DFT results

| compound | system | theory | remark | Ru 3d5/2 core-level shift with respect to the substrate line [eV] |
|---|---|---|---|---|
| clean RuAl(110) slab | surface Ru atom (bonded to H, 6 Al and 4 Ru; level with the adsorbate-free surface's top heavy atom; one of 2 alike) beside reacted SiH3 (split into SiH (on Ru) and 2 × H (on Ru)), surface concentration Γ = 1.00 nm⁻² | PBEsol ΔSCF on r2SCAN+rVV10 geometries | its lab check passed, but had no case like this; other products may be lower | -0.05 |